Within HSE06, a Si dangling bond (backed by three Si, a centre of the Pb family) with added F near the interface of Si0.75Ge0.25(110)/SiO2 interface with Si0.75Ge0.25 pseudomorphically strained to Si (Si0.75Ge0.25 side of interface 2, d = 0.8 Å) (remark: one site in one model; the site was built around H, so may be tight; a lower structure may be missing; not checked against measurements) is found to have an energy of reaction for passivation, with the atomic chemical potential fixed by F2 molecules and EF at the centre of the Si0.75Ge0.25 band gap (negative if energy is released) of -4.57 eV and a passivation reaction energy (negative if exothermic) from HF, releasing 1/2 H2 (Fermi level at mid-gap of Si0.75Ge0.25) of -1.66 eV.

Within r2SCAN, Ga substituting for Ta at the unstable stacking fault for 1/2[1-11] slip on (110) in Ta (#229) (remark: not checked against measurements) is found to have a segregation energy at the site closest to the fault plane (negative = bound) of -0.174 eV and a Δγ per 1% of sites (dilute random solution estimate) of -2.9 mJ/m².